| formula | symmetry | functional | remark | energy of mixing ΔE_mix (reference states: ZrPt2Se3Te3 and ZrSn2Se3Te3, both in space group P3m1) [meV atom⁻¹] |
|---|---|---|---|---|
| ZrSnPtSe3Te3 | Cm | PET-OMAD-S (machine-learned potential) | doubtful: it includes the strain energy of another functional's geometry | 1.728 |